DFT results

InAl3As2Sb2 (P-4m2), neutral As vacancy, 32-atom cell by GGA-PBEsol => calculated electronic gap between occupied and empty levels 0.000 eV
tetragonal Sr2AgZn (P4/mmm, tetragonal), neutral Ag_i, 32-atom cell, from the pure elements by r²SCAN => formation enthalpy 0.70 eV
rhombohedral Cd5HgSSe5 (R3, rhombohedral), neutral H_i, 24-atom cell by LDA (remark: doubtful: the moment doesn't fit the electron count, so bands are partly filled on this k-mesh) => total magnetization of the cell 0.541 Bohr magnetons, maximum local spin moment 0.112 Bohr magnetons
tetragonal Y8AuGe5 (I-4, tetragonal), As_Ge (site 1 of 2), 1 in 10 by PET-MAD-S 1.6 (machine-learned potential) => energy of substitution -1.26 eV
AlB2-type hafnium diboride, Mo_Hf, 1 in 8 by SevenNet-l3i5 (machine-learned potential) => energy of substitution 1.80 eV
hexagonal SrRh6Sb3As (P-6m2, hexagonal), Ru_Rh (11-fold site), 1 in 18 by GGA-PBEsol => mean density of states in a window of roughly ±0.4 eV centred on EF 0.468 states/eV per atom
NiCu5Al4 (P3m1) by mTASK => mean density of states in a window of roughly ±0.4 eV centred on EF 0.420 states/eV per atom
monoclinic B2Al8P2Sb7As (Pm, monoclinic) by r²SCAN => average nearest-neighbor distance for antimony atoms 2.471 Å, average nearest-neighbor distance for arsenic atoms 2.444 Å